Calculated properties

r2SCAN gives CeLaTa2Te2 (P4mm) a mean density of states in a window of roughly ±0.2 eV centred on EF of 1.386 states/eV per atom.
PBEsol predicts that TiWC2 (Pmm2) has a mean density of states in a window of roughly ±0.2 eV centred on EF of 0.850 states/eV per atom, a Fermi velocity averaged over the Fermi surface of 2.662 10⁵ m/s, a Voigt–Reuss–Hill shear modulus of 138.2 GPa, an isotropic Young's modulus in the Voigt–Reuss–Hill (VRH) scheme of 358.4 GPa, a VRH Poisson's ratio of 0.296 and an isotropic aggregate VP of 6.850 km s⁻¹.
rev-vdW-DF2 gives a 2D sheet of Ge2MnTe4 a mean density of states in a window of roughly ±0.2 eV centred on EF of 0.439 states/eV per atom, a spin polarization near the Fermi level of -20.69 % and a largest on-site spin moment of 3.067 μ_B.
r2SCAN gives VTaSe4 (P-6m2) (-1% biaxial strain parallel to (0001)) a mean density of states in a window of roughly ±0.2 eV centred on EF of 0.414 states/eV per atom, a spin polarization near the Fermi level of 5.11 % and a largest on-site spin moment of 1.123 μ_B.
PBEsol predicts that SnGe9 (Imm2) (+0.8% uniaxial strain along [001]) has a mean density of states in a window of roughly ±0.2 eV centred on EF of 0.034 states/eV per atom, a strain energy per atom of 0.335 meV per atom and a stress along the uniaxial loading direction (positive for tension) of 0.657 GPa.
PBE predicts that PtSn4 (Ccce) has a mean density of states in a window of roughly ±0.2 eV centred on EF of 0.338 states/eV per atom.
r2SCAN gives SrAl2SnO6 (P4/mmm) a mean density of states in a window of roughly ±0.2 eV centred on EF of 0.113 states/eV per atom.
PBE gives WReO6 (P4/mmm) (+1.5% biaxial strain parallel to (110)) a mean density of states in a window of roughly ±0.2 eV centred on EF of 0.179 states/eV per atom and a mean in-plane stress σ∥ (positive = tensile) of 6.082 GPa.